DFT results

At the r2SCAN+U level, potassium tetrafluoroferrate(III) (Cmcm) shows an electron effective mass along [001] of 42 m_0 and an electron mass parallel to the a-axis of 46 m_0.

At the r2SCAN+rVV10 level, ZnCaSrAs2 (Cmc2_1) shows an electron mass parallel to the a-axis of 0.15 m_0, an electron effective mass along [001] of 0.68 m_0 and an electron m* (∥ b) of 1.1 m_0.

According to r2SCAN+U, Rb3CeY2O6 (C2/m) has an electron effective mass along an axis tilted 9 degrees from [101] of 0.63 m_0, an electron m* (∥ b) of 0.64 m_0 and an electron effective mass along an axis tilted 2 degrees from [10−1] of 0.67 m_0.

According to DFT-r2SCAN, tetragonal Ru2Ge3 has a m_e* in the ab plane of 1.6 m_0 and an electron effective mass along [001] of 15 m_0.